Simulation summary

La3 Ru2 Zn1 [P4/mmm] / r2SCAN meta-GGA / lightness in the CIE L*a*b* color space: 80 / a* value: 0.00 / colour coordinate b*: 1 / CIELAB chroma C*: 1
Mn1 Nb2 [I4/mmm] / r2SCAN meta-GGA / σ_abs/V for a small spherical nanoparticle in water at λ = 400–700 nm: 8.3 μm²/μm³ / σ_abs/V for a small spherical nanoparticle in water at λ = 700–1350 nm: 3.4 μm²/μm³
La1 Sc8 [I4/mmm] / r2SCAN meta-GGA / average La Bader charge: -0.09 e / average Sc Bader charge: 0.03 e
Ba2CrH7 [C2/c] / r2SCAN meta-GGA / ⟨V_Bader⟩(Ba): 27.4 Å³ / ⟨V_Bader⟩(Cr): 10.9 Å³ / ⟨V_Bader⟩(H): 11.3 Å³
Co1 Rh1 Sb6 [C2/m] / r2SCAN meta-GGA / number of 5p electrons per antimony atom in filled states: 3.3 / DOS-weighted average of E − E_VBM over occupied Sb 5p states: -3.49 eV
S1 Si2 Te3 [Cm] / HSE06 hybrid DFT / theoretical direct band gap: 1.48 eV / theoretical band-gap energy (incl. SOC): 1.38 eV / theoretical direct gap E_g,dir with spin-orbit coupling included: 1.50 eV
Ba2 Rh2 Sn1 [C2/c] / r2SCAN meta-GGA / density of states at the Fermi energy: 0.59 per eV per atom
MgCd4Te5 [R3m] / r2SCAN+rVV10 / hydrostatic pressure coefficient of the energy gap: 77.4 meV/GPa / theoretical band-gap deformation potential dE_g/d ln V: -3.21 eV / theoretical hydrostatic deformation potential of the lowest direct gap (dE/d ln V): -3.21 eV / incompressibility K: 41.5 GPa
Sc2MgO [R3m] / r2SCAN meta-GGA / σ_abs/V for a small spherical nanoparticle in water at λ = 400–700 nm: 30 μm²/μm³ / σ_abs/V for a small spherical nanoparticle in water at λ = 700–1350 nm: 5.8 μm²/μm³
Ag1 Pd6 Pt1 [Fm-3m] / r2SCAN meta-GGA / unscreened plasma frequency: 5.73 eV / rms band velocity at the Fermi level: 3.64 ×10⁵ m/s / resistivity–mean free path product (ρλ): 6.61 ×10⁻¹⁶ Ω m² / degree of transport spin polarisation: -8 %
C1 Nb2 S1 Te1 [P3m1] / r2SCAN+rVV10 / enthalpy of formation: -0.8 eV atom⁻¹
Co2 N1 Ta4 [Fd-3m] / r2SCAN meta-GGA / modulus of the nitrogen nuclear quadrupole coupling e²Qq/h: 0.032 MHz / highest zero-field quadrupole resonance frequency of the N nuclei: 0.024 MHz